First-principles data

1. Cs4Sn2BrCl3I4 (C2/m): PET-OMAD-S+D3(BJ) (machine-learned potential) transverse speed of sound in a polycrystal 1.097 km/s, elastic Debye temperature 108.0 K
2. Hf2Ti4SiGeO16 (Immm): PBEsol0 (remark: doubtful: it includes the strain energy of another functional's geometry) energy of mixing from HfTi2GeO8 and HfTi2SiO8 in the Cmmm structure 1.843 meV/atom